Simulation summary

Q: What does r2SCAN+rVV10 give for the etch step (*C)3CF + F(g) → (*C)2CF2 + *C• (F• breaking the C-C back bond) on F-saturated diamond(111) surface with each top C bearing one F (A = 0.88 nm² per surface cell)?
A: The interatomic C-F distance in the activated complex (bond made by the reaction) is 1.81 Å, the C-C distance at the transition state, a bond that the reaction breaks is 2.03 Å and the lower bound on ν‡, the imaginary frequency at the saddle point is 1066 cm^-1.